Calculated properties

Q: What does PET-OMat-S (machine-learned potential) give for trigonal ordered AlAs0.5Sb0.5 (P3m1)?
A: The lowest optical phonon frequency at Γ (imaginary shown as negative) is 59.37 cm^-1.

Q: What does LDA give for tetragonal Mg2SnSiN4 (I-4) (+1.5% uniaxial strain along [100])?
A: The lowest optical phonon frequency at Γ (imaginary shown as negative) is 231.2 cm^-1.